ordered Fe3Ga2Si2.5Ge1.5 (Amm2) was studied in DFT (PBEsol), where its D(E) averaged from about 0.4 eV below to about 0.4 eV above EF equals 0.390 states/eV per atom and its energy relative to the composition-weighted average of Fe3Ga2Si4 and Fe3Ga2Ge4 in their Cmcm forms equals 10.09 meV per atom.
Within DFT (PBEsol), a Hf-on-Zr substitution (8-fold site) in Zr-Ga-Sn compound Zr5GaSn3 (P6_3/mcm) (substitution level 1/20) is found to have a D(E) averaged from about 0.4 eV below to about 0.4 eV above EF of 0.621 states/eV per atom.
An Al-on-Pt substitution in yttrium platinum silicide (Y2PtSi3) (P6/mmm) (substitution level 1/4) was studied in SOGGA, where its D(E) averaged from about 0.4 eV below to about 0.4 eV above EF equals 0.311 states/eV per atom.
Sb substituting for Ge (next to 2 Ge and 2 Sn) in Sn5Ge5Si2 (Pm) (1 in 10) was studied in HSE12s, where its D(E) averaged from about 0.4 eV below to about 0.4 eV above EF equals 0.168 states/eV per atom.
Within optB88-vdW, InAl5N3P3 (P3m1) is found to have a D(E) averaged from about 0.4 eV below to about 0.4 eV above EF of 0.082 states/eV per atom.
Within r2SCAN meta-GGA, a Pd-on-Ni substitution in hexagonal Ni3In (substitution level 1/18) is found to have a D(E) averaged from about 0.4 eV below to about 0.4 eV above EF of 0.830 states/eV per atom, a spin polarisation near the Fermi level of -42.74 % and a maximum spin magnetic moment on a single atom of 0.365 Bohr magnetons.
A neutral He interstitial in Ta-Mo compound Ta13Mo3 (Amm2) (calculated in a cell of 32 atoms) was studied in r2SCAN+SOC, where its D(E) averaged from about 0.4 eV below to about 0.4 eV above EF equals 0.993 states/eV per atom.
Within r2SCAN meta-GGA, a neutral La monovacancy (next to 4 La and 12 Ni) in La-Ni-Au compound La3Ni8Au (Cm) (calculated in a cell of 36 atoms) is found to have a D(E) averaged from about 0.4 eV below to about 0.4 eV above EF of 0.787 states/eV per atom.
Within vdW-DF-cx, TaNbMo2S8 (Pmm2) is found to have a D(E) averaged from about 0.4 eV below to about 0.4 eV above EF of 0.356 states/eV per atom.
C15 TiCo2 (Fd-3m) was studied in WC, where its D(E) averaged from about 0.4 eV below to about 0.4 eV above EF equals 1.410 states/eV per atom.
A Ge-on-Bi substitution (9-fold site) in Sr-Bi compound Sr2Bi3 (C2/m) (substitution level 1/15) was studied in DFT (PBEsol), where its D(E) averaged from about 0.4 eV below to about 0.4 eV above EF equals 0.405 states/eV per atom.
the Ca-Y-Ag compound Ca5YAg3 (Amm2) was studied in rMS-RPBEl, where its D(E) averaged from about 0.4 eV below to about 0.4 eV above EF equals 0.831 states/eV per atom.